DFT results

Zr₃Pd₄Si₂ [P6̄2m] | DFT-PBEsol | atomic volume: 16.6 Å^3/atom
Hf₄CN₃ [Pm3̄m], Sn on the Hf site (next to 6 N), 1 in 16 | DFT-r2SCAN | a-axis length: 4.573 angstrom | ⟨d⟩ from the doped site to its 6 NNs: 2.385 angstrom | volumetric strain based on volume per atom: 2.122 %
TiMoSi₄ [F222] | DFT-PBEsol | atomic volume: 13.5 Å^3/atom
W₂HfMoSe₈ [P1] | GFN1-xTB (tight binding) (remark: doubtful: it relaxed to a cell whose proportions differ from the given one's by over 8%) | calculated electronic band gap: 0.00 eV